Computed values

An ordered alloy with Sn substituting for 1 of 8 In atoms in InP [F4̄3m, no. 216] (neutral In₇SnP₈ supercell, space group F4̄3m, (111)[112̄] shear, all other stress components relaxed) was studied in r²SCAN, where its minimum In–P distance at maximum stress among atoms that are neighbors in the unstrained crystal equals 2.54 Å, its d_max(In–P) at peak stress over pairs that are neighbors at zero strain equals 2.67 Å, its minimum Sn–P distance at maximum stress among atoms that are neighbors in the unstrained crystal equals 2.56 Å and its d_max(Sn–P) at peak stress over pairs that are neighbors at zero strain equals 2.64 Å.